Simulation summary

Task: estimate the r2SCAN+rVV10 result for polar orthorhombic (Pca21) ZrO2 with S on 6.25% of the anion sites (stress-free, Zr32O60S4 cell) (remark: not checked against measurements).
Answer: lattice parameter a 5.324 Å, cell parameter b 5.143 Å and unit-cell parameter c 5.103 Å

Task: estimate the rev-vdW-DF2 result for solid Au(CNtBu)(CF3) (CF3 has SMILES F[C-](F)F) (molecular crystal, space group P21/c, 8 formula units per primitive cell, an ordered model of a disordered crystal) (remark: this method missed its lab check on differences between like compounds; the crystal's structure is less sure, from a coarse mesh; this functional's sublimation energies depend on the pseudopotentials).
Answer: electronic sublimation energy (no vibrational corrections) 107.7 kJ/mol, subl. enthalpy (298 K, ΔE_static − 2RT approximation) 102.8 kJ/mol, E(unrelaxed isolated molecule) − E(crystal per molecule) 110.1 kJ/mol and single-molecule energy change on optimisation in vacuo from the solid-state geometry -2.4 kJ/mol

Task: estimate the ωB97M-V//ωB97X-D3(BJ) result for the dipolar dissociation (DD) channel e⁻ + SnCl3(NCO) → [NCO]⁻ + [SnCl3]⁺ + e⁻ (gas phase) (remark: not checked against measurements).
Answer: minimum energy thermochemically required for the reaction at 0 K 8.66 eV

Task: estimate the ωB97X-D3(BJ) result for gaseous MoBr(CO)3⁺ (triplet, cation of: bromotricarbonylmolybdenum).
Answer: largest angle subtended at Mo by two C atoms 93 °

Q: What does r2SCAN+rVV10 give for the etch step (*Si)2(*SiCl)SiCl + MeOH(g) → (*Si)2(*SiCl)Si(OCH3) + HCl(g) (MeOH replacing Cl) on (2×1) Si(100) with one chlorine atom chemisorbed on each atom of the surface dimers (1.18 nm² cell)?
A: The Δμz per cell (TS − initial surface, z pointing out of the surface) is 0.45 e Å, the transition-state Hirshfeld charge of the reacting silicon atom is 0.14 e, the transition-state Hirshfeld charge of the reacting chlorine atom is -0.18 e, the transition-state Hirshfeld charge of the reacting oxygen atom is -0.09 e, the transition-state Hirshfeld charge of the reacting hydrogen atom is 0.13 e and the outward dipole difference per cell, μ_final − μ_initial, between the surfaces after and before the step, with any gaseous product desorbed is 0.20 e Å.

Task: estimate the r2SCAN ΔSCF on r2SCAN+rVV10 geometries result for a surface Mg atom (bonded to 5 O; level with the surface's top heavy atom; one of 16 alike) of bare MgO(100) (remark: its calibration, in a metal, may not carry over).
Answer: Mg 2p3/2 XPS binding energy on the vacuum scale with single-line experimental calibration 53.87 eV

Task: estimate the ωB97M-V without VV10//ωB97X-D3(BJ) result for gaseous WCp(NO) (name: (cyclopentadienyl)(nitrosyl)tungsten) (remark: not checked against measurements; a ground state's spin is unsure; spin-contaminated).
Answer: mean electronic polarisability at zero frequency 18.3 Å³

Q: What does PBE0-D3(BJ) give for gaseous [AlCl2(NMe2)]2?
A: The d(Al-Cl), centre to ligand is 2.108 Å, the d(Al-N), centre to ligand is 1.941 Å, the IAO atomic charge at the Al center is 1.03 e, the q(Al) of the central atom from Bader analysis is 2.44 e and the distance between the two central atoms is 2.733 Å.

Q: What does HSE06-D3(BJ)//r2SCAN+rVV10 give for the reaction Ni* + 2 Cl* + 2 PMe3(g) → Ni vacancy + NiCl2(PMe3)2(g) at a top Ni atom (originally bonded to 5 Cl) on NiCl2(10-14) (1.44 nm² cell) (remark: not checked against measurements; another spin state is close in energy)?
A: The overall energy of reaction per atom etched is 0.28 eV.

Q: What does rev-vdW-DF2 give for an ordered monolayer of the phosphonic acid C4H11O3P (R-PO(OH)2 → RPO3H* + H*, R = butyl, H* on a surface anion) on bare wurtzite ZnO(10-10) (2.98 molecules per nm², 1 per cell)?
A: The tail gauche bond count is 0 per cell, the mean molecule–substrate bond count is 2 per molecule and the average distance from the adsorbate's O to the surface Zn atoms it is bonded to is 1.96 Å.

Q: What does DFT-r2SCAN give for the Sn_Si–C_Si complex in low quartz (SiO2) (charge 0, C1 symmetry, local vibrational mode: the highest of 5, in a phonon gap) (remark: its lab check passed, but had no case like this; the structure may be metastable in r2SCAN)?
A: The harmonic frequency is 1015 cm-1, the harmonic wavenumber ν̃ with the defect's carbon-12 atom replaced by carbon-13 is 1008 cm-1 and the harmonic vibrational wavenumber after ¹⁶O → ¹⁸O isotopic substitution of one O atom near the defect is 1011 cm-1.

Q: What does rev-vdW-DF2 on r2SCAN+rVV10 geometries give for the reaction Al-O + H2O → Al-OH + H-O of one molecule with one Al-O bond in amorphous-phase MgAl2O4 (at one 1.83 Å bond picked for a low transition state, with the attacked Al bonded to 4 O, and the leaving O to 3 Al at angles of 112° and 131° to the bond) (remark: barely checked against measurements; a learned potential made the glass; other bonds change too; probably about 0.2 eV too low, to judge by coupled cluster on molecules; the search is unsure in glasses with a metal; includes a lasting rearrangement of the glass)?
A: The energy of the activated complex relative to the free gas and the bare glass is 0.03 eV.

Task: estimate the ωB97M-V//ωB97X-D3(BJ) result for the reactant-complex minimum on the gas-phase potential energy surface for the oxidative addition RhCl(CO)2 + CH3CH2I → Rh(C2H5)ClI(CO)2 (singlet) (remark: not checked against measurements).
Answer: enthalpy change from the free reactants at 298 K -102.3 kJ/mol

Q: What does a collision-limit estimate on r2SCAN-D4//PBE0-D3(BJ) give for the gas-phase reaction Rh(Me-amd)3 → Rh(Me-amd)2 + Me-amd (Me-amd: N,N'-dimethylacetamidinato) (remark: not checked against measurements)?
A: The common logarithm of an upper bound on the high-pressure-limit rate constant in s⁻¹ at 200 °C is -4.7, the common logarithm of an upper bound on the high-pressure-limit rate constant in s⁻¹ at 300 °C is -0.2 and the common logarithm of an upper bound on the high-pressure-limit rate constant in s⁻¹ at 400 °C is 2.9.

Task: estimate the transition-state theory on rev-vdW-DF2//r2SCAN+rVV10 result for NH3 adsorbed on a full inhibitor layer of aniline (bound by aniline → C6H6N* + ½ H2; 2.0 per nm²) on clean W(110) (1.48 nm² cell, gas at 10 Pa) (remark: r2SCAN+rVV10 missed its lab check on layers' densities and losses; the reference surface relaxed to a lower form).
Answer: log₁₀ of the equilibrium fractional surface coverage of the undissociated molecule at 250 °C, reactions excluded -6.2

Task: estimate the r2SCAN+rVV10 on rev-vdW-DF2 geometries result for an ordered monolayer of the carboxylic acid C12H24O2 (R-COOH → RCOO* + ½ H2, R = undecyl) on bare Mo(110) (4.09 molecules per nm², 2 per cell) (remark: this kind of calculation missed its lab check; such changes were mostly too negative; a carboxylate has bent over, and binds through its carbon too).
Answer: work function shift relative to the uncoated surface -0.79 eV